Computed values

Task: estimate the GGA-PBEsol result for randomly placed Si atoms on W sites in WC in P-6m2 (5.9 per 100 lattice sites, or 12% of the W sites) (remark: some light atoms bonded to each other).
Answer: typical Si–Si nearest-neighbor distance 3.27 Å, typical distance d(Si–W) to the closest W atom 2.67 Å, typical distance d(Si–C) to the closest C atom 2.04 Å, typical W–W nearest-neighbor distance 2.81 Å, typical distance d(W–C) to the closest C atom 2.16 Å and typical C–C nearest-neighbor distance 2.79 Å

Q: What does GGA-PBEsol give for randomly placed Ni vacancies in Ni2Si in Pnma (6.2 per 100 lattice sites, or 9% of the Ni sites)?
A: The typical Si–Si nearest-neighbor distance is 3.04 Å, the typical distance d(Si–Ni) to the closest Ni atom is 2.27 Å and the typical Ni–Ni nearest-neighbor distance is 2.50 Å.

Task: estimate the GGA-PBEsol result for randomly placed Pt atoms on Si sites in orthorhombic platinum monosilicide (PtSi) in Pnma (6% of Si sites, equivalent to 3.0 per 100 total lattice sites) (remark: the perfect host distorts too).
Answer: typical Si–Si nearest-neighbor distance 2.82 Å, typical distance d(Si–Pt) to the closest Pt atom 2.41 Å and typical Pt–Pt nearest-neighbor distance 2.81 Å

Task: estimate the GGA-PBEsol result for randomly placed Si vacancies in cubic trimolybdenum silicide (Mo3Si) in Pm-3n (12% of Si sites, equivalent to 3.1 per 100 total lattice sites).
Answer: typical Si–Si nearest-neighbor distance 4.16 Å, typical distance d(Si–Mo) to the closest Mo atom 2.69 Å and typical Mo–Mo nearest-neighbor distance 2.42 Å

Task: estimate the GGA-PBEsol result for amorphous Hf2Si (melt-quenched) (remark: not fully relaxed; a learned potential made the glass).
Answer: typical Si–Si nearest-neighbor distance 2.83 Å, typical interatomic distance from silicon to the closest hafnium 2.63 Å and typical Hf–Hf nearest-neighbor distance 2.95 Å

Task: estimate the GGA-PBEsol result for antisite disorder in orthorhombic titanium monosilicide (TiSi) in Pnma (long-range atomic order 0.75, ordered limit 1, random limit 0) (remark: the lattice partly rebuilt itself on relaxing; a cell changed shape, which a film might not allow).
Answer: typical Si–Si nearest-neighbor distance 2.39 Å, typical distance d(Si–Ti) to the closest Ti atom 2.52 Å and typical Ti–Ti nearest-neighbor distance 2.91 Å

Task: estimate the GGA-PBEsol result for randomly placed Si atoms on Ta sites in Ta in Im-3m (3.0 per 100 lattice sites).
Answer: typical Si–Si nearest-neighbor distance 4.75 Å, typical distance d(Si–Ta) to the closest Ta atom 2.77 Å and typical Ta–Ta nearest-neighbor distance 2.81 Å

Task: estimate the GGA-PBEsol result for randomly placed Ni atoms on Si sites in orthorhombic nickel monosilicide (NiSi) in Pnma (6% of Si sites, equivalent to 3.1 per 100 total lattice sites) (remark: a cell changed shape, which a film might not allow).
Answer: typical Si–Si nearest-neighbor distance 2.60 Å, typical distance d(Si–Ni) to the closest Ni atom 2.26 Å and typical Ni–Ni nearest-neighbor distance 2.59 Å